First-principles data

formula & symmetry & case & method & S (600 K, doping 1e+19 cm⁻³) [uV/K] \\
\hline
TiRuIrIn & F-43m & electrons & HSE06 + spin-orbit coupling & -69 \\